RuMgScH6 in F-43m, cubic / r2SCAN meta-GGA / magnetic moment per atom: 0.00 μB per atom
PtHfSb in F-43m, cubic / r2SCAN meta-GGA / bulk modulus K: 136 GPa
GdTi2B6 in Pmma / DFT (PBE) / magnetic moment per atom: 0.00 μB per atom
Cs9I4Cl5 in I4/mmm, tetragonal / DFT (PBE) / V/N: 82.9 Å3/atom